DFT results

When tetragonal Cl7CsNa2Pb2 in I4/mmm is calculated with HSE06 under pressure (with r2SCAN's cells and pressures), the least direct HSE06 gap's slope with the logarithm of the volume is 3.26 eV.

When Cs2TlInF6 in Fm-3m is calculated with HSE06 under pressure (with r2SCAN's cells and pressures), the least direct HSE06 gap's slope with the logarithm of the volume is 3.54 eV.